HSE06 on r²SCAN geometries predicts that an O atom (bonded to 1 Ga and 3 Zn; 3.06 Å from the defect) at an O vacancy holding one H (charge -1; as H on metal; the missing O was bonded to 4 Zn; nearest metals Zn at 1.8 Å, Zn at 1.8 Å, Zn at 2.0 Å, Zn at 2.2 Å and Ga at 3.1 Å) in a-Ga-Zn-O (cation ratio Ga:Zn = 1:2) (remark: such values missed their lab check; a learned potential made the glass; it may ionize in a larger cell; metals trap two of the electrons, and in HSE06 such forms are almost never as stable as charge +1) has a quadrupole coupling C_Q of ¹⁷O of -3.36 MHz.
LAK on r²SCAN geometries gives an O atom (bonded to 4 In; to 3 In without the defect; 2.79 Å from the defect) at interstitial H (charge -1; as H on metal; nearest metals In at 1.9 Å, In at 2.0 Å, Zn at 2.7 Å, In at 3.2 Å and In at 3.4 Å) in a-In-Zn-O (cation ratio In:Zn = 5:1) (remark: such values missed their lab check; a learned potential made the glass; usually not the lowest form at this charge) a quadrupole coupling C_Q of ¹⁷O of -3.06 MHz.
LAK on r²SCAN geometries gives an O atom (bonded to 4 Ga; to 3 Ga without the defect; 2.56 Å from the defect) at interstitial H (charge -1; as H on metal; nearest metals Zn at 1.7 Å, Ga at 1.7 Å, Zn at 2.8 Å, Ga at 3.1 Å and Ga at 3.1 Å) in amorphous Ga-Zn oxide (Ga:Zn = 5:1) (remark: such values missed their lab check; a learned potential made the glass; usually not the lowest form at this charge; the sign means little, as η is near 1) a quadrupole coupling C_Q of ¹⁷O of -1.61 MHz.
LAK on r²SCAN geometries predicts that an O atom (neighbours Ga at 1.90 Å (which has 3 O), Ga at 1.91 Å (5 O), In at 2.14 Å (6 O); 2.98 Å from the defect) at an O vacancy holding one H (charge -1; as H on metal; the missing O was bonded to 3 Ga; nearest metals Ga at 1.9 Å, Ga at 2.2 Å, Ga at 2.5 Å, Ga at 2.5 Å and Ga at 2.9 Å) in a-In-Ga-O (cation ratio In:Ga = 1:2) (remark: such values missed their lab check; a learned potential made the glass; metals trap two of the electrons, and in HSE06 such forms are almost never as stable as charge +1; includes a lasting rearrangement of the glass) has a quadrupole coupling C_Q of ¹⁷O of 5.30 MHz and a field-gradient asymmetry η of 0.29.